O(2×2)/Ru(0001) surface with hcp-site O at 1/4 ML coverage, surface Ru atom (bonded to O and 9 Ru, and to Cl of the adsorbate; 1.1 Å below the adsorbate-free surface's top heavy atom; one of 2 alike) beside intact adsorbed ZrCl4, coverage 0.99 per nm² by r2SCAN ΔSCF on r2SCAN+rVV10 geometries (remark: its lab check passed, but had no case like this) => binding energy of the Ru 3d5/2 photoemission line (zero at the Fermi level, calibrated using one measured line) 280.07 eV, ΔBE(Ru 3d5/2) vs. the substrate peak 0.07 eV, initial-state component of the Ru 3d5/2 binding energy shift with respect to the substrate line 0.17 eV, ΔBE_final(Ru 3d5/2) vs. substrate peak -0.10 eV